Crystal	Space group	System	Method	Remark	top zone-centre optical mode [cm⁻¹]
tetragonal YCu2GeAs	I4mm	lattice fixed to that of YRu2GeAs	DFT-r2SCAN	without LO-TO splitting	256
Mn2CoZn	P4mm	+1.5% biaxial strain in the (100) plane, other dimensions held	PET-OMat-S (machine-learned potential)	without LO-TO splitting	242
trigonal K2RhO2F	P-3m1	-	optB88-vdW	without LO-TO splitting	494
tetragonal YAu2Al2	I4/mmm	-	PET-MAD-S 1.6 (machine-learned potential)	without LO-TO splitting	313
cubic ZrFeRhGa	F-43m	at 12 GPa	DFT-PBEsol	without LO-TO splitting	250
trigonal Ca2Au3	P-3m1	-	PET-MAD-S 1.6 (machine-learned potential)	without LO-TO splitting	196
rhombohedral Pb4SnSe2Te3	R3m	(0001) in-plane biaxial strain of -4.5%	DFT-PBEsol	without LO-TO splitting	149
orthorhombic MgCd2Te3	Cmc21	-	DFT-r2SCAN	without LO-TO splitting	248